Crystal & Symmetry & Case & Method & Harmonic mean of the directional hole effective masses [m_0] \\
\hline
Ag$_2$ZnSiTe$_4$ & I$\bar{4}$ & lattice parameters set to Na$_2$ZnSiTe$_4$ values & TASK & 0.358 \\